Simulation summary

harmonic transition-state theory on optB88-vdW//rev-vdW-DF2 gives dissociation of adsorbed CH into C* and H* on Rh(100) (remark: the same calculation in rev-vdW-DF2 missed its lab check on barriers) a log10 of the forward rate constant in s⁻¹ (200 °C) of 6.7, a log10 of the forward rate constant in s⁻¹ (300 °C) of 7.8, a log10 of the forward rate constant in s⁻¹ (400 °C) of 8.7 and a log10 of the backward rate constant in s⁻¹ (300 °C, per site at unit coverages) of 5.6.
r2SCAN+rVV10 gives an O vacancy in the interfacial region of orthorhombic HfO2(100) on amorphous SiO2 (1.9 Å into the amorphous SiO2 from interface 1, total charge 0, reaction: Si-Si + H2 → Si-H + H-Si) (remark: one path at one site in one model; may include a change elsewhere in the stack; not checked against measurements) an energy of the initial state relative to the neutral site alone and H2 in the gas of 0.02 eV and an energy of the transition state relative to the neutral site alone and H2 in the gas of 2.41 eV.
PBEsol + defect scattering theory predicts that interstitial N in Cu2Al3 (space group P-3m1) (one host Cu atom pushed out of its lattice position) (remark: not checked against measurements; less reliable, as a host atom has left its site) has a residual resistivity in the dilute limit (averaged over directions) of 29.5 μΩ cm per at.%.
DFT-HSE06 predicts that interstitial Cu in α-quartz germanium dioxide (space group P3121) (remark: a lower state may be missing; a less sure level; this method missed its lab check on levels) has a classical barrier to nonradiative capture (electron capture at charge +2) of 0.69 eV.
binary-encounter-Bethe (BEB) theory on G0W0 levels//ωB97X-D3(BJ) gives gaseous BCl2(OSiH3) (name: dichloro(siloxy)borane) (remark: not checked against measurements) an electron-impact ionization rate coefficient (Maxwellian electrons, kT = 2 eV) of 1.8e-16 m³/s, an electron-impact ionization rate coefficient (Maxwellian electrons, kT = 3 eV) of 1.9e-15 m³/s, an electron-impact ionization rate coefficient (Maxwellian electrons, kT = 5 eV) of 1.5e-14 m³/s and an electron-impact ionization rate coefficient (Maxwellian electrons, kT = 10 eV) of 9e-14 m³/s.
LAK on r2SCAN geometries predicts that an In atom (bonded to 5 O and 1 H; to 5 O without the defect; 1.85 Å from the defect) at interstitial H (charge -1; as H on metal; nearest metals Zn at 1.6 Å, In at 1.9 Å, In at 3.1 Å, In at 3.3 Å and Zn at 3.5 Å) in amorphous phase of In-Ga-Zn-O with 2:1:3 cation stoichiometry (remark: such values missed their lab check, which had only other elements; a learned potential made the glass; usually not the lowest form at this charge) has a quadrupole coupling C_Q of ¹¹⁵In of -191 MHz.
DFT-r2SCAN gives an In atom (neighbours O at 2.10, 2.10, 2.16, 2.17, 2.21 and 2.45 Å; nearest metal Ga at 3.06 Å; 5.3 Å from the defect) at an O vacancy with one H 4.1 Å away (charge 0; as H on metal; the missing O was bonded to 2 In, 1 Ga and 1 Zn; the metals nearest to the vacant site are In at 1.9 Å, In at 2.1 Å, Zn at 2.2 Å, Ga at 3.3 Å and Ga at 3.4 Å) in InGaZnO4 in the amorphous state (remark: not checked against measurements; a learned potential made the glass; it may ionize in a larger cell; this method's Ga and In couplings were 30 to 70% too small in two measured radicals; the isotropic part lacks core polarization; this form is never the stable one in HSE06) an isotropic ¹¹⁵In hyperfine coupling of 127 MHz, a principal ¹¹⁵In hyperfine value (smallest in size) of 125 MHz, a principal ¹¹⁵In hyperfine value (middle in size) of 125 MHz and a principal ¹¹⁵In hyperfine value (largest in size) of 130 MHz.
HSE06 on r2SCAN geometries predicts that an O atom (bonded to 3 Ga; 2.86 Å from the defect) at an O vacancy holding one H (charge +1; as H on metal; the missing O was bonded to 2 Ga and 1 Zn; nearest metals Zn at 1.6 Å, Ga at 1.7 Å, Ga at 3.1 Å, Ga at 3.1 Å and Ga at 3.3 Å) in amorphous phase of In-Ga-Zn-O with 1:4:1 cation stoichiometry (remark: such values missed their lab check; a learned potential made the glass) has a quadrupole coupling C_Q of ¹⁷O of 4.83 MHz.
PBEsol on r2SCAN geometries predicts that amorphous W39Si23N38 with one added Y atom (relaxed from the largest voids, site-averaged) (remark: not checked against measurements; a learned potential made the glass; an estimate, as the glass settled further at some sites; the glass settled further at some sites) has a solution energy (against bulk Y) of -2.52 eV.
RPBE on r2SCAN geometries gives a recoiling Si atom in Si2N2O (sinoite structure, axes c < b < a, bonded to 3 N and 1 O, 200-atom cell at 0 K, kicked along [-0.25 0.69 1], 46° from pointing at a bonded neighbour, on a line that passes 0.5 Å from the O atom 3.3 Å ahead, one trajectory after a recoil of 46.9 eV) (remark: not checked against measurements) an energy stored in the relaxed damage of 7.54 eV.
r2SCAN+rVV10//rev-vdW-DF2 predicts that solid Os(C14H20Si2) (C14H20Si2 has SMILES C[Si](C)(c1ccc[cH-]1)[Si](C)(C)[c-]1cccc1) (molecular crystal, SG P21/c, 4 f.u./primitive cell) (remark: the same calculation in rev-vdW-DF2 missed its lab check on differences between like compounds) has a static sublimation energy (no vibrations) of 121.1 kJ/mol and a sublimation enthalpy at 298 K (estimated as the static energy minus 2RT) of 116.2 kJ/mol.
r2SCAN on r2SCAN+rVV10 geometries predicts that a surface Si atom (bonded to 3 Ge, and to C of the adsorbate; 0.4 Å below the adsorbate-free surface's top heavy atom) beside reacted GaEt3 (split into C4H10Ga (on Ge) and C2H5 (on Si)) on Si0.5Ge0.5(100)-p(2×2) (clean, asymmetric-dimer model) (areal coverage of 0.82 per square nanometer) (remark: one random arrangement of the alloy; other products may be lower) has a Bader charge of Si (ground state) of 1.03 e and a Bader charge of Si (with the core hole, counting its charge) of -0.02 e.
B3LYP-D4/C-PCM predicts that intermediate II of the aqueous-phase acid hydrolysis of Si–N in SiF3–NHSi(CH3)3 (SiCN cluster) with H3O⁺ (3 further explicit waters, etchant at 1 mol/L, associative path; at this point: adduct) has a Si-N distance (bond to the leaving group) of 1.821 Å, a Si-O distance (new bond) of 1.706 Å and an angle between the new bond and the bond to the leaving group of 121 degrees.
DFT-r2SCAN predicts that Cl on O's site next to Ga on Al's site in α-Al2O3 (space group R-3c) (in its lowest form at each charge) (remark: not checked against measurements) has a lowest principal value of the elastic dipole (positive if it expands the crystal) (charge +1, Fermi level at the valence band top) of 15.2 eV, a middle principal value of the elastic dipole (positive if it expands the crystal) (charge +1, Fermi level at the valence band top) of 20.6 eV and a highest principal value of the elastic dipole (positive if it expands the crystal) (charge +1, Fermi level at the valence band top) of 32.6 eV.
PBEsol on r2SCAN+rVV10 geometries gives a slab model of the monoclinic Hf0.5Zr0.5O2 (-111) surface (P21/c, free-standing, 6 cation layers) (Hf and Zr in alternate planes, bare, 2 Sm on Hf sites and 1 O vacancy per 44 Å² cell, dopants in the outermost cation layer) (remark: the same calculation in r2SCAN+rVV10 missed its lab check) a segregation energy from the film's middle (negative if favorable) of -1.182 eV per Sm.
DFT-r2SCAN gives a Ga atom (bonded to 4 O; 2.75 Å from the defect) at an O vacancy holding two H (charge +2; as one H on metal and a hydroxyl; the missing O was bonded to 2 Ga and 1 Zn; nearest metals Ga at 1.7 Å, Zn at 2.0 Å, Ga at 2.9 Å, Zn at 3.0 Å and Ga at 3.3 Å) in amorphous Ga-Zn mixed oxide with a molar Ga-to-Zn ratio of 1:5 (remark: such values missed their lab check; a learned potential made the glass) a quadrupole coupling C_Q of ⁷¹Ga of 24.1 MHz and a field-gradient asymmetry η of 0.28.
r2SCAN+rVV10 gives layered hexagonal (held flat) Al0.75Sc0.25N with As on 2.08% of the anion sites (stress-free, one quasi-random Al36Sc12N47As cell) (remark: the same calculation in HSE06 missed its lab check) a calculated band gap (counting any defect levels) of 1.77 eV.
HSE06 at r2SCAN's lattice gives an Al–vacancy defect pair (Al_Zn–v_Te) in zinc telluride (charge +1, Cs symmetry, local vibrational mode: the 3rd highest of 4) (remark: the structure may be metastable in r2SCAN) a harmonic wavenumber (64-site cell, one k-point) of 239 cm-1.
binary-encounter-Bethe (BEB) theory on Hartree-Fock orbitals with an ωB97M-V threshold gives gaseous FeCp(SiH3)(CO) (name: carbonyl(cyclopentadienyl)(silyl)iron) (remark: not checked against measurements) a total electron-impact ionization cross section at 8 eV of 0.00637 Å², a total electron-impact ionization cross section at 10 eV of 0.422 Å² and a total electron-impact ionization cross section at 12 eV of 1.39 Å².
rev-vdW-DF2 with HSE06 band edges predicts that Sn on the Sb site in Al2SbAs (space group P-4m2) (ordered alloy, chemical potentials referenced to the elemental phases) (remark: not checked against measurements) has a formation energy with Fermi level in mid gap of 1.27 eV and a most stable charge with Fermi level in mid gap of -1 e.
DFT-r2SCAN predicts that a Ga atom (with a share of the trapped electrons; neighbours O at 1.86, 1.89 and 1.91 Å; nearest metal Ga at 2.38 Å; 1.63 Å from the defect) at an O vacancy holding one H (charge -1; as H on metal; the missing O was bonded to 1 In and 2 Ga; nearest metals Ga at 1.4 Å, Ga at 1.6 Å, In at 2.4 Å, Ga at 2.8 Å and Ga at 3.4 Å) in amorphous In-Ga oxide (In:Ga = 1:5) (remark: such values missed their lab check; a learned potential made the glass; metals trap two of the electrons, and in HSE06 such forms are almost never as stable as charge +1; the sign means little, as η is near 1) has a quadrupole coupling C_Q of ⁷¹Ga of -18.3 MHz and a field-gradient asymmetry η of 0.97.
ωB97M-V//ωB97X-D3(BJ) gives the gas-phase dissociative ionization e⁻ + CrCp(CO)2(NO) → CrCp(CO)(NO)⁺ + CO + 2 e⁻ (remark: not checked against measurements; far from the other functionals; the double hybrid and the other functionals disagree; a ground state's spin is unsure; spin-contaminated) a thermochemical threshold energy at 0 K of 8.28 eV.
r2SCAN+rVV10 on rev-vdW-DF2 geometries gives an ordered monolayer of the thiol C11H24OS (R-SH → RS* + ½ H2, R = 11-hydroxyundecyl) on bare Ni(111) (4.81 molecules per nm², 1 per cell) (remark: not checked against measurements) a reaction energy per molecule (from the uncoated surface and the gas, negative if favourable) of -2.75 eV and a work function of the uncoated surface of 5.00 eV.
DD-PBE0 on HSE06 geometries predicts that an O–Si defect pair (O_As–Si_Ga) in gallium arsenide (charge -1, spin 1/2, about Cs symmetry, nucleus: Ga with 4 As at 2.44 to 2.46 Å, 4.37 Å from the atom with the most spin, mean of 2 alike) (remark: this charge is never the stable one; the isotropic part lacks core polarization) has an isotropic ⁶⁹Ga hyperfine coupling a of 84.0 MHz and an axial ⁶⁹Ga hyperfine coupling b (A∥ = a + 2b) of 2.39 MHz.
HSE06 on r2SCAN geometries gives an O atom (bonded to 2 Ga and 1 Zn at 1.84 to 1.94 Å) in amorphous phase of In-Ga-Zn-O with 1:2:1 cation stoichiometry (no defects, quench #5) (remark: such values missed their lab check; a learned potential made the glass) a quadrupole coupling C_Q of ¹⁷O of 6.27 MHz.
DFT-r2SCAN predicts that an In atom (bonded to 5 O; 2.94 Å from the defect) at interstitial H (charge +1; as a hydroxyl; nearest metals In at 2.5 Å, Ga at 2.5 Å, Zn at 2.9 Å, In at 2.9 Å and In at 3.1 Å) in amorphous phase of In-Ga-Zn-O with 5:1:3 cation stoichiometry (remark: such values missed their lab check, which had only other elements; a learned potential made the glass; includes a lasting rearrangement of the glass) has a quadrupole coupling C_Q of ¹¹⁵In of -296 MHz and a field-gradient asymmetry η of 0.34.
r2SCAN+rVV10 gives the band of the O-H stretch of weakly hydrogen-bonded OH bonded to Si (one mode per cell) at the reacting site after the step O-MoCl4* + H2S → O-MoCl3(SH)* + HCl (earlier: MoCl5 binds at O-H and loses Cl as HCl) on hydroxylated (101) face of α-cristobalite SiO2 with 4.9 OH nm⁻² present as single silanols (computational cell 1.6 nm² in area) (remark: not checked against measurements; the product may have lower forms) an infrared intensity (per cell, field normal to the surface) of 20 km/mol.
DFT-r2SCAN gives amorphous W36Si14N50 with one added B atom (relaxed from the largest voids, site-averaged) (remark: this method missed its lab check; a learned potential made the glass; the glass settled further at some sites; single hops understate the barrier to diffusion) a barrier of the easiest single hop of 1.36 eV and a solution energy at the easiest hop's saddle (against bulk B) of 1.06 eV.
DFT-HSE06 gives Co on the Y site in trigonal yttrium oxyfluoride (remark: a further charge may be stable; this method missed its lab check) a highest stable charge of 1 e.
r2SCAN+rVV10 predicts that oxygen vacancy near the GeO2/Ge(001) interface (5.1 Å into the amorphous GeO2 from interface 2, total charge 0, reaction: Ge-Ge + a free H atom → Ge• + H-Ge, or a bridge of H) (remark: one path at one site in one model; a doubtful saddle; may include a change elsewhere in the stack; no saddle lies above both ends; not checked against measurements) has an energy of the transition state relative to the neutral site alone and a free H atom of -0.20 eV.
rev-vdW-DF2 predicts that H2O2* on Co(0001) (remark: this method missed its lab check; some starts fell apart, so it may be short-lived) has an adsorption energy (negative if bound) of -0.57 eV and a formation energy (against H2O(g) and H2(g)) of 2.87 eV.
DFT-r2SCAN gives a Zn atom (bonded to 4 O; 3.88 Å from the defect) at interstitial H (charge -1; as H on metal; nearest metals Zn at 1.6 Å, Zn at 1.9 Å, In at 2.0 Å, Zn at 2.2 Å and In at 3.4 Å) in amorphous phase of In-Ga-Zn-O with 5:1:6 cation stoichiometry (remark: not checked against measurements; a learned potential made the glass; usually not the lowest form at this charge; without the cell's charged background, about 0.2 eV higher per unit of positive charge; with the core hole its sign may differ) an initial-state Zn 1s binding-energy shift (relative to its element's mean in the defect-free film) of 0.18 eV and an initial-state Zn 1s binding-energy shift (relative to the same atom without the defect) of 0.01 eV.